Simulation summary

- orthorhombic hafnium oxide (space group Pca2$_1$), Ta$_{Hf}$, net spin 0 μB at charge -3 and 1 μB at charge -4: DFT-HSE06 (remark: such barriers missed their lab check, and real ones can be far lower) classical electron-capture energy barrier from the crossing of the configuration-coordinate curves, initial charge -3 0.08 eV, Marcus activation energy for electron capture by the defect in charge state -3 0.07 eV